DFT results

HfPtS2Se2 in P-3m1, Br substituting for Se, 1 in 8 by r2SCAN+rVV10 -> substitution energy 0.6 eV
ilmenite-type ZnSnO<sub>3</sub> in R-3, Re<sub>Zn</sub> center, substituted fraction x = 1/8 by PBEsol (remark: doubtful: differences from other cells or methods may come from unequal k-meshes, smearings or other settings) -> maximum spin magnetic moment on a single atom 1.590 Bohr magnetons
tetragonal Cu2 O4 Sc1 in I4<sub>1</sub>/a, H<sub>i</sub><sup>0</sup> center, 28-atom supercell, referenced to the pure elements by PET-OMat-S (machine-learned potential) -> defect formation energy -0.1 eV
rhombohedral C4 Mo1 Ti2 Zr1 in R3m, Sc<sub>Zr</sub> center, substituted fraction x = 1/4 by r2SCAN -> D(E) averaged from about 0.4 eV below to about 0.4 eV above E<sub>F</sub> 0.240 states/eV per atom
hexagonal Al3 Sb3 Ti10 in P-62m by LDA -> D(E) averaged from about 0.4 eV below to about 0.4 eV above E<sub>F</sub> 0.932 states/eV per atom
cubic Ba1 Mg4 Sr1 in F-43m, v<sub>Ba</sub><sup>0</sup> center, 24-atom supercell, referenced to the pure elements by PET-MAD-S 1.6 (machine-learned potential) -> defect formation energy 1.8 eV
cubic Ir1 Nb1 Ti1 V1(110) in F-43m, 6.5 Å thick by HSE12s -> theoretical band gap 0.0 eV
SnSi8C in R3m, (11-20) surface, 3.8 Å film by r2SCAN -> E<sub>vac</sub> − E<sub>VBM</sub> 5.2 eV